{"formula": "MnAl2Sb2Te", "sg": "P3m1", "case": "gap: HSE06, wavelength: 248, thickness: 500", "xc": "an independent-particle absorption spectrum (r²SCAN+rVV10, shifted to HSE06's gap)", "calculated height of the onset of absorption above the band gap [eV]": 0.28, "refractive index at 248 nm": 2.55, "birefringence at 248 nm": 0.708}
{"formula": "Y2NBr2", "sg": "P-3m1", "xc": "r2SCAN meta-GGA", "volume [Å³/atom]": 23.1}
{"formula": "cobalt titanium oxide Co3TiO8", "sg": "P2_1/c", "xc": "r2SCAN meta-GGA", "remark": "the magnetic order is undecided", "magnetic moment [μB/atom]": 0.25}
{"formula": "zirconium molybdenum germanide Zr2Mo3Ge4", "sg": "P2_1/c", "xc": "r2SCAN meta-GGA", "density [g/cm³]": 8.45, "energy above competing phases [meV/atom]": 0, "cohesive energy [eV/atom]": 5.35, "states at Fermi level [per eV per atom]": 0.63}